compound, system, functional, remark, "total co-adsorption energy of the two molecules in the initial state, negative for binding [eV]"
hydroxylated low-cristobalite SiO2(101) with 4.9 non-geminal silanols per nm², "etch step (*CH2)2(*O)SiF + HF(g) + NH3(g) → (*CH2)(*O)SiF2 + *CH3 + NH3(g) (HF breaking the Si-C back bond, with NH3 as the proton's relay; CH2 in place of two of the site's O neighbours), 1.63 nm² cell", ωB97M-V//r2SCAN+rVV10, not checked against measurements; a proton is already shared or passed in the adsorbed state, -1.39